DFT results

Rb2K2CdSb2 (R-3m) by DFT-r2SCAN → harmonic mean of the directional hole effective masses 1.486 m0
Zn5S3TeSe (P1) by SOGGA11 → harmonic mean of the directional hole effective masses 0.365 m0
ordered Mg0.75Hg0.25Se (P-43m) by GLLB-SC → harmonic mean of the directional hole effective masses 0.466 m0
Al6PAs2Sb3 (P3m1) by SCAN+rVV10 → harmonic mean of the directional hole effective masses 0.280 m0
Cd3ZnSe3Te (P3m1) by DFT-r2SCAN → harmonic mean of the directional hole effective masses 0.275 m0
Mg2Zn4S5Te (P3) by DFT-HSE06 → harmonic mean of the directional hole effective masses 0.485 m0, Voigt–Reuss–Hill shear modulus 26.17 GPa, isotropic Young's modulus in the Voigt–Reuss–Hill (VRH) scheme 69.03 GPa, C11 102.4 GPa, C12 50.10 GPa, C13 39.83 GPa
ordered Li3As0.5Sb0.5 (P-6m2) by TM → harmonic mean of the directional hole effective masses 0.433 m0
CsKYInCl6 (R3) by DFT-r2SCAN (remark: doubtful) → harmonic mean of the directional hole effective masses 1.144 m0
Hg2MnZnS2Se2 (P1) by DFT-PBEsol → harmonic mean of the directional hole effective masses 0.249 m0, Voigt–Reuss–Hill shear modulus 17.10 GPa, isotropic Young's modulus in the Voigt–Reuss–Hill (VRH) scheme 46.65 GPa, maximum site-projected spin moment 4.049 μB, Hill-averaged Poisson ratio 0.364, longitudinal wave speed cL in a polycrystal 3.513 km s⁻¹
AgAuZnCl4 (I-4) by TM (remark: doubtful: it relaxed to a cell whose proportions differ from the given one's by over 8%) → harmonic mean of the directional hole effective masses 3.939 m0
Cs2LiAgThO4 (Cm) by DFT-PBEsol (remark: doubtful) → harmonic mean of the directional hole effective masses 2.133 m0
SrP4 (P21/c) by r2SCAN+D4 → harmonic mean of the directional hole effective masses 0.454 m0
CsRb2KH4 (Cmmm) by DFT-PBEsol → harmonic mean of the directional hole effective masses 0.804 m0, Voigt–Reuss–Hill shear modulus 8.85 GPa, isotropic Young's modulus in the Voigt–Reuss–Hill (VRH) scheme 21.36 GPa, maximum zone-centre vibrational frequency of the computational cell 731.5 cm^-1, Rb3KH4–Cs3KH4 mixing energy (Cmmm endmembers as reference) 0.595 meV per atom, Hill-averaged Poisson ratio 0.206
LiZnSH (R-3m) by DFT-r2SCAN → harmonic mean of the directional hole effective masses 0.632 m0
Sc2In2AlN5 (R-3m) by SOGGA → harmonic mean of the directional hole effective masses 0.631 m0
AgIn5S4Se4 (P-42m) by EV93 → harmonic mean of the directional hole effective masses 1.086 m0